Simulation summary

| Crystal | System | Method | Remark | Valence band maximum below the vacuum level [eV] |
|---|---|---|---|---|
| CaO₄Cl₂ | atomically thin sheet | DFT (r2SCAN) | - | 5.09 |
| gamma-manganese selenide | (101̄0)-oriented surface, 14.3 Å thin film | hybrid DFT (HSE06) | not the ground state | 5.45 |